1. beta-gallium oxide (C2/m, no. 12), N–S defect pair (N$_{\mathrm{O}}$–S$_{\mathrm{O}}$), charge -1, on the O site with 4 Ga at 1.87 to 2.07 Å and the O site with 3 Ga at 1.84 to 1.94 Å, atom: Ga with 4 O at 1.96 to 2.08 Å, 1 N at 1.99 Å and 1 S at 2.31 Å, 2.0 Å from the defect: r²SCAN ΔSCF (remark: such values missed their lab check, which had only other elements) Ga 2p binding energy shift with respect to the corresponding site in the pristine bulk -0.82 eV, Ga 2p XPS chemical shift vs. the mean of all gallium sites in the defect-free crystal -0.87 eV, initial-state contribution to the Ga 2p core-level shift relative to the same site in the perfect crystal -0.53 eV, final-state contribution to the Ga 2p core-level shift relative to the same site in the perfect crystal -0.29 eV
2. amorphous In-Ga-Zn oxide (In:Ga:Zn = 1:2:1), Ga atom (neighbours O at 1.84, 1.86, 1.97 and 2.06 Å; H at 1.66 Å; nearest metal In at 3.20 Å; 1.66 Å from the defect) at an O vacancy with one H 3.9 Å away (charge -1; as H on metal; the missing O was bonded to 1 In, 2 Ga and 1 Zn; the metals nearest to the vacant site are Ga at 1.8 Å, In at 2.0 Å, In at 2.2 Å, Zn at 2.5 Å and In at 3.2 Å): LAK ΔSCF on r²SCAN geometries (remark: not checked against measurements; a learned potential made the glass; the structure isn't a minimum in HSE06; metals trap two of the electrons, and in HSE06 such forms are almost never as stable as charge +1; without the cell's charged background, about 0.2 eV higher per unit of positive charge) Ga 2p binding energy relative to the average for gallium in the defect-free film -0.36 eV
3. Ga-Zn-O in the amorphous phase (Ga:Zn at. ratio 5:1), Ga atom (neighbours O at 1.87, 1.93, 1.96 and 2.05 Å; H at 1.63 Å; nearest metal Ga at 2.88 Å; 1.63 Å from the defect) at an O vacancy with one H 2.1 Å away (charge -1; as H on metal; the missing O was bonded to 3 Ga; the metals nearest to the vacant site are Ga at 1.5 Å, Ga at 1.7 Å, Ga at 2.5 Å, Ga at 3.5 Å and Zn at 3.5 Å): HSE06 ΔSCF on r²SCAN geometries (remark: not checked against measurements; a learned potential made the glass; metals trap two of the electrons; without the cell's charged background, about 0.2 eV higher per unit of positive charge) Ga 2p binding energy relative to the average for gallium in the defect-free film -0.22 eV
4. In-Ga-O in the amorphous phase (In:Ga at. ratio 1:2), Ga atom (neighbours O at 1.81, 1.82, 1.84 and 1.92 Å; nearest metal Ga at 2.91 Å; 2.51 Å from the defect) at interstitial H (charge +1; as a hydroxyl; nearest metals Ga at 2.5 Å, In at 2.6 Å, Ga at 2.7 Å, Ga at 2.8 Å and In at 3.2 Å): r²SCAN ΔSCF (remark: not checked against measurements; a learned potential made the glass; without the cell's charged background, about 0.2 eV higher per unit of positive charge) Ga 2p binding energy relative to the average for gallium in the defect-free film 0.35 eV
5. SiO$_{2}$ film on the GaN(1$\bar{1}$00) substrate, Ga atom (bonded to 3 N at 1.98 to 2.03 Å and 1 Ga at 2.62 Å; 1.8 Å from the defect's centre; 3.8 Å into the GaN from the interface) at an N vacancy (charge -1; 4.4 Å into the GaN from the interface) in a stack: r²SCAN ΔSCF on HSE06 geometries (remark: atoms' shifts narrowly missed their lab check; one small model of the interface) defect-induced shift in the Ga 2p binding energy of the same atom -0.95 eV
6. amorphous indium gallium zinc oxide with an atomic ratio of In:Ga:Zn = 1:3:6, Ga atom (with a share of the trapped electrons; neighbours O at 1.86, 1.87 and 1.88 Å; nearest metal Zn at 2.58 Å; 1.71 Å from the defect) at an O vacancy with one H 2.9 Å away (charge -1; as H on metal; the missing O was bonded to 1 Ga and 3 Zn; the metals nearest to the vacant site are Zn at 1.7 Å, Ga at 1.7 Å, Zn at 1.7 Å, Zn at 2.6 Å and Zn at 2.9 Å): r²SCAN ΔSCF (remark: not checked against measurements; a learned potential made the glass; metals trap two of the electrons, and in HSE06 such forms are almost never as stable as charge +1; without the cell's charged background, about 0.2 eV higher per unit of positive charge) Ga 2p binding energy relative to the average for gallium in the defect-free film -0.66 eV
7. amorphous indium gallium zinc oxide with an atomic ratio of In:Ga:Zn = 1:4:1, Ga atom (neighbours O at 1.95, 1.97, 2.02, 2.04 and 2.10 Å; H at 1.66 Å; nearest metal Zn at 2.74 Å; 1.66 Å from the defect) at interstitial H (charge -1; as H on metal; nearest metals Ga at 1.7 Å, Zn at 1.8 Å, Ga at 2.8 Å, Ga at 3.0 Å and Ga at 3.1 Å): r²SCAN ΔSCF (remark: not checked against measurements; a learned potential made the glass; usually not the lowest form at this charge; without the cell's charged background, about 0.2 eV higher per unit of positive charge) Ga 2p binding energy relative to the average for gallium in the defect-free film -0.56 eV
8. Ga-Zn-O in the amorphous phase (Ga:Zn at. ratio 2:1), Ga atom (neighbours O at 1.87, 1.92, 1.96 and 2.08 Å; H at 1.61 Å; nearest metal Zn at 2.86 Å; 1.61 Å from the defect) at an O vacancy with one H 2.5 Å away (charge -1; as H on metal; the missing O was bonded to 2 Ga and 2 Zn; the metals nearest to the vacant site are Zn at 1.6 Å, Ga at 2.1 Å, Ga at 2.2 Å, Zn at 2.4 Å and Ga at 3.6 Å): LAK ΔSCF on r²SCAN geometries (remark: not checked against measurements; a learned potential made the glass; metals trap two of the electrons; without the cell's charged background, about 0.2 eV higher per unit of positive charge) Ga 2p binding energy relative to the average for gallium in the defect-free film -0.69 eV
9. a-Al$_{2}$O$_{3}$-coated a-InGaZnO$_{4}$, Ga atom (bonded to 3 O at 1.78 to 1.89 Å and 1 N at 1.96 Å; bonded to the added N; 4.2 Å into the amorphous InGaZnO4 from the interface) at an O vacancy with added N (charge +4; spin moment 1 μB; 3.4 Å into the amorphous InGaZnO4 from the interface) in a stack: HSE06 ΔSCF (remark: atoms' shifts narrowly missed their lab check; one small model of the interface; the mean of any spin-split line; includes a wider rearrangement of the stack; an unsure alignment; atoms move off their sites; the defect has rebonded away from its first site) Ga 2p chemical shift from the average binding energy in the bulk-like region of the amorphous InGaZnO$_{4}$ in the absence of the defect 0.81 eV
10. ZB gallium arsenide, As–Se defect pair (As$_{\mathrm{Ga}}$–Se$_{\mathrm{As}}$), charge +1, atom: Ga with 3 As at 2.42 to 2.45 Å and 1 Se at 2.46 Å, 2.5 Å from the defect: HSE06 ΔSCF on r²SCAN geometries (remark: such values missed their lab check, which had only other elements; one k-point can split like atoms by about 0.3 eV) Ga 2p binding energy shift with respect to the pristine bulk 0.41 eV
11. Ga-Zn-O in the amorphous phase (Ga:Zn at. ratio 1:1), Ga atom (with a share of the trapped electrons; neighbours O at 1.82, 1.90 and 2.00 Å; nearest metal Zn at 2.39 Å; 1.39 Å from the defect) at an O vacancy (charge 0; the missing O was bonded to 2 Ga and 1 Zn; nearest metals Ga at 1.4 Å, Zn at 1.8 Å, Ga at 2.0 Å, Zn at 3.1 Å and Zn at 3.2 Å): HSE06 ΔSCF on r²SCAN geometries (remark: not checked against measurements; a learned potential made the glass) Ga 2p binding energy relative to the average for gallium in the defect-free film -0.77 eV
12. amorphous In-Ga oxide (In:Ga = 2:1), Ga atom (neighbours O at 1.87, 1.88 and 1.91 Å; H at 1.55 Å; nearest metal Ga at 3.17 Å; 1.56 Å from the defect) at an O vacancy holding one H (charge +1; as H on metal; the missing O was bonded to 2 In and 2 Ga; nearest metals Ga at 1.8 Å, Ga at 2.6 Å, In at 2.7 Å, Ga at 3.5 Å and Ga at 3.5 Å): r²SCAN ΔSCF (remark: not checked against measurements; a learned potential made the glass; includes a lasting rearrangement of the glass; without the cell's charged background, about 0.2 eV higher per unit of positive charge) Ga 2p binding energy relative to the average for gallium in the defect-free film 0.27 eV